Task: estimate the collision-limit rate theory on PW6B95-D3(BJ)//ωB97X-D3(BJ) result for the gas-phase ligand exchange Al(C2H5)2F + Zn(C2H5)2 → Al(C2H5)3 + Zn(C2H5)F (remark: not checked against measurements; no saddle was found, and the real rate may be far lower).
Answer: log10 rate constant (upper bound, cm3 molecule-1 s-1, 100 °C, high-P limit) -22.3, log10 rate constant (upper bound, cm3 molecule-1 s-1, 200 °C, high-P limit) -19.7, log10 rate constant (upper bound, cm3 molecule-1 s-1, 300 °C, high-P limit) -18.0 and log10 rate constant (upper bound, cm3 molecule-1 s-1, 400 °C, high-P limit) -16.8

Task: estimate the collision theory for hard spheres 5 Å across result for the vapor-phase oxidative addition (OA) step RuH2(PF3)3 + SiH2Cl2 → RuH3(SiHCl2)(PF3)3 (remark: not checked against measurements; no saddle was found, and the real rate may be far lower; one step's saddle wasn't found in DFT; may be far slower at low pressure).
Answer: log10 rate constant (upper bound, cm3 molecule-1 s-1, 100 °C, high-P limit) -9.6, log10 rate constant (upper bound, cm3 molecule-1 s-1, 200 °C, high-P limit) -9.6, log10 rate constant (upper bound, cm3 molecule-1 s-1, 300 °C, high-P limit) -9.5 and log10 rate constant (upper bound, cm3 molecule-1 s-1, 400 °C, high-P limit) -9.5

Q: What does collision-limit rate theory on ωB97M-V//ωB97X-D3(BJ) give for the homogeneous gas-phase protolytic reaction between ScClF2 and HF producing ScF3 and HCl (remark: this method missed its lab check on rates; no saddle was found, and the real rate may be far lower)?
A: The log10 rate constant (upper bound, cm3 molecule-1 s-1, 100 °C, high-P limit) is -9.3, the log10 rate constant (upper bound, cm3 molecule-1 s-1, 200 °C, high-P limit) is -9.2, the log10 rate constant (upper bound, cm3 molecule-1 s-1, 300 °C, high-P limit) is -9.2 and the log10 rate constant (upper bound, cm3 molecule-1 s-1, 400 °C, high-P limit) is -9.2.

Task: estimate the collision-limit rate theory on PBE0-D3(BJ)//ωB97X-D3(BJ) result for the gas-phase protolysis TaH3F2 + H2 → TaH4F + HF (remark: the same calculation in ωB97M-V missed its lab check on rates; no saddle was found, and the real rate may be far lower).
Answer: log10 rate constant (upper bound, cm3 molecule-1 s-1, 100 °C, high-P limit) -37.8, log10 rate constant (upper bound, cm3 molecule-1 s-1, 200 °C, high-P limit) -31.3, log10 rate constant (upper bound, cm3 molecule-1 s-1, 300 °C, high-P limit) -27.1 and log10 rate constant (upper bound, cm3 molecule-1 s-1, 400 °C, high-P limit) -24.1

Q: What does collision theory for hard spheres 5 Å across give for the gas-phase ligand exchange NiCl2 + Al(C2H5)3 → Ni(C2H5)Cl + Al(C2H5)2Cl (remark: not checked against measurements; no saddle was found, and the real rate may be far lower; needs a change of spin, so may be far slower; the pair may be trapped as a complex)?
A: The log10 of the upper limit to the high-pressure rate constant (cm³ molecule⁻¹ s⁻¹) for the triplet pathway at 100 °C is -9.5, the log10 of the upper limit to the high-pressure rate constant (cm³ molecule⁻¹ s⁻¹) for the triplet pathway at 200 °C is -9.5, the log10 of the upper limit to the high-pressure rate constant (cm³ molecule⁻¹ s⁻¹) for the triplet pathway at 300 °C is -9.5 and the log10 of the upper limit to the high-pressure rate constant (cm³ molecule⁻¹ s⁻¹) for the triplet pathway at 400 °C is -9.4.

Task: estimate the collision-limit rate theory on PW6B95-D3(BJ)//ωB97X-D3(BJ) result for the homogeneous gas-phase protolytic reaction between Al(CH3O)2Cl and CH3OH producing Al(CH3O)3 and HCl (remark: the same calculation in ωB97M-V missed its lab check on rates; no saddle was found, and the real rate may be far lower).
Answer: log10 rate constant (upper bound, cm3 molecule-1 s-1, 100 °C, high-P limit) -14.1, log10 rate constant (upper bound, cm3 molecule-1 s-1, 200 °C, high-P limit) -13.4, log10 rate constant (upper bound, cm3 molecule-1 s-1, 300 °C, high-P limit) -12.9 and log10 rate constant (upper bound, cm3 molecule-1 s-1, 400 °C, high-P limit) -12.5

Task: estimate the collision-limit rate theory on PW6B95-D3(BJ)//ωB97X-D3(BJ) result for the gas-phase ligand exchange TiH2F2 + BH3 → TiH3F + BH2F (remark: not checked against measurements; no saddle was found, and the real rate may be far lower; the pair may be trapped as a complex).
Answer: log10 rate constant (upper bound, cm3 molecule-1 s-1, 100 °C, high-P limit) -20.0, log10 rate constant (upper bound, cm3 molecule-1 s-1, 200 °C, high-P limit) -17.6, log10 rate constant (upper bound, cm3 molecule-1 s-1, 300 °C, high-P limit) -16.1 and log10 rate constant (upper bound, cm3 molecule-1 s-1, 400 °C, high-P limit) -15.0

Q: What does collision-limit rate theory on CCSD(T)//ωB97X-D3(BJ) give for the homogeneous gas-phase protolytic reaction between TiH2Cl2 and H2 producing TiH3Cl and HCl (remark: the same calculation in ωB97M-V missed its lab check on rates; no saddle was found, and the real rate may be far lower)?
A: The log10 rate constant (upper bound, cm3 molecule-1 s-1, 100 °C, high-P limit) is -36.8, the log10 rate constant (upper bound, cm3 molecule-1 s-1, 200 °C, high-P limit) is -30.8, the log10 rate constant (upper bound, cm3 molecule-1 s-1, 300 °C, high-P limit) is -26.8 and the log10 rate constant (upper bound, cm3 molecule-1 s-1, 400 °C, high-P limit) is -24.0.

Task: estimate the collision-limit rate theory on ωB97M-V//ωB97X-D3(BJ) result for the gas-phase abstraction reaction of Br atoms with Si(CH3)4 to give Si(CH2)(CH3)3 and HBr (remark: no saddle was found, and the real rate may be far lower).
Answer: log10 rate constant (upper bound, cm3 molecule-1 s-1, 100 °C, high-P limit) -15.9, log10 rate constant (upper bound, cm3 molecule-1 s-1, 200 °C, high-P limit) -13.9, log10 rate constant (upper bound, cm3 molecule-1 s-1, 300 °C, high-P limit) -12.6 and log10 rate constant (upper bound, cm3 molecule-1 s-1, 400 °C, high-P limit) -11.6

Q: What does collision-limit rate theory on r²SCAN-D4//ωB97X-D3(BJ) give for the bimolecular gas-phase exchange TiH3I + BH3 → TiH4 + BH2I (remark: not checked against measurements; no saddle was found, and the real rate may be far lower; the pair may be trapped as a complex)?
A: The log10 rate constant (upper bound, cm3 molecule-1 s-1, 100 °C, high-P limit) is -27.6, the log10 rate constant (upper bound, cm3 molecule-1 s-1, 200 °C, high-P limit) is -23.7, the log10 rate constant (upper bound, cm3 molecule-1 s-1, 300 °C, high-P limit) is -21.2 and the log10 rate constant (upper bound, cm3 molecule-1 s-1, 400 °C, high-P limit) is -19.4.

Task: estimate the collision-limit rate theory on ωB97M-V//ωB97X-D3(BJ) result for the gas-phase protolysis Ir(acac)(cod) + (CH3)3CNH2 → Ir((CH3)3CNH)(cod) + Hacac (Hacac: acetylacetone (enol), acac: acetylacetonate, cod: 1,5-cyclooctadiene) (remark: this method missed its lab check on rates; no saddle was found, and the real rate may be far lower).
Answer: log10 rate constant (upper bound, cm3 molecule-1 s-1, 100 °C, high-P limit) -30.0, log10 rate constant (upper bound, cm3 molecule-1 s-1, 200 °C, high-P limit) -25.5, log10 rate constant (upper bound, cm3 molecule-1 s-1, 300 °C, high-P limit) -22.5 and log10 rate constant (upper bound, cm3 molecule-1 s-1, 400 °C, high-P limit) -20.5

Task: estimate the collision-limit rate theory on PW6B95-D3(BJ)//ωB97X-D3(BJ) result for the gas-phase reaction Hf(CH3O)3Cp + cyclo[NHSiH2NHSiH2] → Hf(NHSiH2NHSiH2OCH3)(CH3O)2Cp (second reactant: a molecular model of a silazane ring of two Si; surface modeled: silicon nitride) (remark: not checked against measurements; no saddle was found, and the real rate may be far lower; the new group bends back onto the metal, which a surface may not allow; a structure keeps a stray imaginary mode; a second search found a slower path, over a saddle).
Answer: log10 rate constant (upper bound, cm3 molecule-1 s-1, 100 °C, high-P limit) -9.6, log10 rate constant (upper bound, cm3 molecule-1 s-1, 200 °C, high-P limit) -9.5, log10 rate constant (upper bound, cm3 molecule-1 s-1, 300 °C, high-P limit) -9.5 and log10 rate constant (upper bound, cm3 molecule-1 s-1, 400 °C, high-P limit) -9.5